Computed values

Rb2NbSeCl5 (space group I4mm), neutral Nb vacancy, 36-atom cell, from the pure elements by PBEsol → formation energy 4.7 eV
YCuZnAl2 (space group I4mm), neutral Zn vacancy, 25-atom cell, from the pure elements by BLYP (remark: doubtful: it includes the strain energy of another functional's geometry) → formation energy 1.4 eV
YCo$_4$Sn$_2$Ge$_4$ (1 0 0) surface (space group I$\bar{4}$2m, tetragonal), 9.8 Å thick film by BEEF-vdW → density of states within about 0.2 eV of the Fermi level 0.652 states/eV per atom
TiMnPd$_6$ (space group P4/mmm, tetragonal), V$_{\mathrm{Pd}}^{×}$ center (next to 8 Pd and 4 Ti), simulation box of 32 atoms by r2SCAN → mean outward shift of the defect site's first shell of neighbours -0.057 Å, largest shift of a host atom 0.079 Å